Calculated properties

Compound & Space group & System & Functional & Remark & Result \\
\hline
monoclinic Bi4AsTe4I & #12 & +1% biaxial strain in the (100) plane & PBE+D3 & - & atomic volume 34.4 Å^3/atom \\
monoclinic PbGe2Si3N8 & #6 & - & MACE-MPA-0 (machine-learned potential) & - & lowest zone-center optical phonon frequency (negative if imaginary) 45.67 1/cm \\
BiGe2SbSe5 & P3m1 & - & r2SCAN meta-GGA & - & theoretical bandgap energy 0.38 eV \\
cubic Pb2MgMoO6 & #225 & - & revPBE+U & - & atomic volume 13.3 Å^3/atom \\
orthorhombic CaPbZr2O6 & #25 & - & DFT (PBEsol) & - & theoretical minimum direct energy gap 3.287 eV \\
tetragonal CdCoO3 & #123 & at 6 GPa & DFT (PBEsol) & - & magnetic moment 0.47 μ_B/atom \\
cubic Ti6IrCu & #200 & - & DFT (PBEsol) & - & electronic density of states near the Fermi level (within about 0.2 eV) 1.351 states/eV per atom \\
Mn2STe & Pm & +1.5% uniaxial strain along [100], other dimensions held & DFT (PBE) & doubtful: the gap is so narrow that the bands may be inverted & hole conductivity effective mass (directional harmonic mean) 0.543 m₀ \\